DFT results

With hybrid DFT (HSE06), we obtain for In2SnO5 in Pnnm a calculated band gap of 2.62 eV.
Calculations on Ga3Se in R-3m with the RPA on the bulk modulus (on r2SCAN's orbitals) yield a bulk modulus by the RPA of 53.3 GPa.
Calculations on the (31-1) surface of Cd2Ge2Sb3P in C2 with r2SCAN+rVV10 yield a surface energy of 0.58 J/m².
Calculations on alpha-VNaO2 with DFT (r2SCAN) yield a formation energy of -2.43 eV per atom.